crystal, space group, method, result
Rb3Sr(PO4)2, C2/m, r2SCAN meta-GGA, spin splitting between the valence band edges 0.22 eV; onset of opposite-spin states above the bottom of the conduction band 5.01 eV
strontium neptunium bromide (SrNpBr6), "R-3, #148", r2SCAN+U, magnetization 0.12 T
magnesium iridium platinum germanide (Mg2Ir3PtGe4), "P-4m2, #115", r2SCAN meta-GGA, plasma frequency 4.01 eV; square root of the mean-square Fermi velocity 5.16 ×10⁵ m/s; ρ_0λ product 16.8 ×10⁻¹⁶ Ω m²; minimum plasma frequency 2.95 eV; maximum plasma frequency 4.44 eV; resistivity scaling figure of merit ρλ for the best axis 13.5 ×10⁻¹⁶ Ω m²
Mg-Ni-In compound MgNiIn3, "P21/m, #11", r2SCAN meta-GGA, spectral position of the reflectivity minimum 510 nm; dip reflectivity R_dip 64 %
V-W-Mo compound V3WMo8, "Immm, #71", r2SCAN meta-GGA, single-crystal elastic constant C11 401 GPa; single-crystal elastic constant C12 219 GPa; single-crystal elastic constant C13 157 GPa; single-crystal elastic constant C22 401 GPa; single-crystal elastic constant C23 156 GPa; single-crystal elastic constant C33 467 GPa
potassium osmium oxide (K2OsO4), "C2/m, #12", HSE06 hybrid DFT, calculated E_g (direct) 2.44 eV
Y5PtAg4, P4/mmm, r2SCAN meta-GGA, interband imaginary permittivity ε″ at 3 eV 5.1; interband imaginary permittivity ε″ at 5 eV 7.3
potassium lithium zinc fluoride (K2LiZn3F12), "R-3m, #166", r2SCAN meta-GGA, atomic volume 14.1 A^3/atom
MnPaTiO6, C2/c, r2SCAN+U, spin splitting between the valence band edges 0.00 eV; onset of opposite-spin states above the bottom of the conduction band 1.50 eV
barium lanthanum aluminum arsenide (Ba2LaAl2As4), "C2/m, #12", r2SCAN+rVV10, unscreened Drude ħω_p 2.45 eV; minimum unscreened plasma energy over polarizations 1.39 eV; lowest plasmon energy ħω_pl 12.15 eV; solar-weighted absorptance of an optically thick sample 67 %; visible transmittance T_vis at a film thickness of 10 nm 50 %; width of the hyperbolic region 0.13 eV
Sr-Ca-Bi compound Sr5Ca2Bi5, "C2/m, #12", r2SCAN+rVV10, DOS at the Fermi level (SOC included) 0.26 per eV per atom
CsAlP2Se4S3, "C2, #5", r2SCAN+rVV10 shifted to the HSE06 gap, long-wavelength index of refraction 2.31; electronic contribution to the dielectric constant 5.34; index of refraction at 589 nm 2.44; Δn (long-wavelength limit) 0.177; birefringence (λ = 589 nm) 0.241; Abbe number 12